First-principles data

1. nickel silicide (Ni5Si) in Pmmn, No. 59, FM: MS-PBEl calculated band-gap energy 0.00 eV
2. V2Re7 intermetallic in P-3m1, No. 164: r2SCAN meta-GGA density of states N(E) averaged over approximately E_F ± 0.2 eV 0.755 states/eV per atom
3. ordered Mo1.5W1.5Si in R32, No. 155, +1% biaxial strain parallel to (0001): SevenNet-l3i5 (machine-learned potential) cell volume per atom 15.3 A^3/atom
4. WLi3O3H3 in R3, No. 146: LDA+U (remark: doubtful) conduction-band effective mass 3.31 m_e
5. YCo2Zn intermetallic in Pmma, No. 51: DFT-LDA magnetic moment per atom 0.56 μB per atom
6. ZrGe2O6 in P-31m, No. 162: MACE-MPA-0 (machine-learned potential) softest optical mode frequency at q = 0 (negative if unstable) 160.2 cm^-1
7. ruthenium vanadium oxide (Ru2VO6) in P4_2/mnm, No. 136, in the Ta2VO6 lattice: r2SCAN meta-GGA compression modulus 119 GPa
8. vanadium tantalum niobium nitride (VTaNbN3) in P3m1, No. 156: GGA-PBEsol formation energy -1.14 eV atom⁻¹
9. Ti6MoCo5 intermetallic in Immm, No. 71: EAM (force field) cell volume per atom 14.7 A^3/atom
10. SnZnSSe in P6_3mc, No. 186, +0.5% biaxial strain parallel to (0001): HSE06 hybrid DFT calculated smallest valence-to-conduction band gap at the same k-point 1.436 eV
11. PbTlIBr2 in Cmc2_1, No. 36, in the CsPbIBr2 lattice: HSE06 hybrid DFT calculated band-gap energy 3.42 eV
12. chromium rhodium germanide (CrRh2Ge) in I4/mmm, No. 139: GGA-PBEsol formation energy -0.37 eV atom⁻¹
13. AsFCl2 in Cm, No. 8: rev-vdW-DF2 hole effective mass (harmonic mean over directions) 1.694 m_e
14. Sr6TeS4Se in C2/m, No. 12, under an applied pressure of 1 GPa: r2SCAN meta-GGA hole effective mass (harmonic mean over directions) 0.536 m_e
15. ordered LaAs0.8Sb0.2 in I4/mmm, No. 139: SCAN+rVV10 density of states N(E) averaged over approximately E_F ± 0.2 eV 0.058 states/eV per atom
16. yttrium cobalt tungsten oxide (Y2CoWO6) in R-3, No. 148: GGA-PBEsol (remark: doubtful: the gap is so narrow that the bands may be crossed or inverted) calculated band-gap energy 0.13 eV